r2SCAN meta-GGA predicts that Cu<sub>3</sub>FeHf<sub>4</sub> [#47] has an a of 3.138 angstrom, a b lattice parameter of 4.567 angstrom and a unit-cell parameter c of 9.100 angstrom.
HSE06 hybrid DFT gives Ag substituting for Cd (site 2 of 2) in Cd2InAl3O8 [Cm] (1 in 4) an a of 17.93 angstrom, a b lattice parameter of 3.182 angstrom, a unit-cell parameter c of 5.546 angstrom, a mean dopant-site bond length (CN = 4) of 2.162 angstrom and a relative variation of the volume per atom of -0.759 %.
r2SCAN meta-GGA predicts that Ta<sub>Hf</sub> in AuNbHf [#129] (1 in 8) has an a of 3.436 angstrom, a unit-cell parameter c of 9.468 angstrom, a mean dopant-site bond length (CN = 14) of 3.070 angstrom and a relative variation of the volume per atom of -0.742 %.
r2SCAN meta-GGA predicts that W<sub>Ti</sub> in IrTiSi [#157] (1 in 9) has an a of 6.393 angstrom, a unit-cell parameter c of 3.626 angstrom, a mean dopant-site bond length (CN = 15) of 2.935 angstrom and a relative variation of the volume per atom of -0.659 %.
r2SCAN meta-GGA gives Ag<sub>Al</sub> in cubic aluminum nitride [#216] (1 in 27) an a of 4.392 angstrom, a mean dopant-site bond length (CN = 4) of 2.148 angstrom and a relative variation of the volume per atom of 1.509 %.
GGA-PBEsol gives a (10-10) surface slab of Al<sub>3</sub>Co<sub>2</sub>RhHf<sub>3</sub> (about 12 Å thick (on the ordered crystal's own axes)) an a of 3.376 angstrom, a b lattice parameter of 6.918 angstrom, an avg. NN distance r<sub>NN</sub> of 2.513 angstrom and a geometric thickness (center to center of the outermost atoms) of 10.45 angstrom.
r2SCAN meta-GGA gives Sc<sub>Sr</sub> in TaTiSr<sub>2</sub>O<sub>6</sub> [#225] (1 in 8) an a of 7.929 angstrom and a relative variation of the volume per atom of -0.775 %.
GGA-PBEsol gives As<sub>N</sub> in hexagonal tricobalt nitride (16.7% As) an a of 4.580 angstrom, a unit-cell parameter c of 4.345 angstrom, a mean dopant-site bond length (CN = 6) of 2.199 angstrom and a relative variation of the volume per atom of 6.961 %.
r2SCAN meta-GGA predicts that Co<sub>2</sub>MoTi<sub>3</sub>Si<sub>3</sub> [#38] has an a of 3.449 angstrom, a b lattice parameter of 10.76 angstrom and a unit-cell parameter c of 6.539 angstrom.
r2SCAN meta-GGA gives Br<sub>Se</sub> (site 1 of 2) in ordered Hg<sub>0.4</sub>Zn<sub>0.6</sub>S<sub>0.6</sub>Se<sub>0.4</sub> [#160] (1 in 8) an a of 3.987 angstrom, a unit-cell parameter c of 51.11 angstrom, a mean dopant-site bond length (CN = 4) of 2.836 angstrom and a relative variation of the volume per atom of 1.167 %.
r2SCAN meta-GGA predicts that In<sub>Cd</sub> (site 2 of 6) in ordered Cd<sub>0.75</sub>Zn<sub>0.25</sub>S<sub>0.75</sub>Te<sub>0.25</sub> [#1] (1 in 12) has an a of 4.198 angstrom, a b lattice parameter of 9.378 angstrom, a unit-cell parameter c of 11.14 angstrom, a mean dopant-site bond length (CN = 4) of 2.726 angstrom and a relative variation of the volume per atom of 1.079 %.
r2SCAN meta-GGA predicts that W<sub>4</sub>YO<sub>12</sub> [#139] has an a of 7.653 angstrom and a unit-cell parameter c of 7.477 angstrom.
r2SCAN meta-GGA gives F substituting for O (4-fold site) in CaCu2O3 [Pmmn] (1 in 24) an a of 4.096 angstrom, a b lattice parameter of 10.10 angstrom, a unit-cell parameter c of 3.545 angstrom, a mean dopant-site bond length (CN = 2) of 2.000 angstrom and a relative variation of the volume per atom of 0.054 %.
r2SCAN meta-GGA gives Ca<sub>2</sub>SrBaSb<sub>2</sub>O [#107] an a of 4.842 angstrom and a unit-cell parameter c of 17.47 angstrom.
r2SCAN meta-GGA predicts that Ni<sub>3</sub>CaSb<sub>2</sub> [#12] has an a of 15.92 angstrom, a b lattice parameter of 4.209 angstrom, a unit-cell parameter c of 7.439 angstrom, a ρ<sub>calc</sub> of 6.827 g/cc, an avg. NN distance r<sub>NN</sub> of 2.562 angstrom and a β (conventional cell) of 116.2 deg.
r2SCAN meta-GGA predicts that Ge<sub>Sb</sub> in A15 V<sub>3</sub>Sb (1 in 8) has an a of 4.886 angstrom, a mean dopant-site bond length (CN = 12) of 2.667 angstrom and a relative variation of the volume per atom of -1.163 %.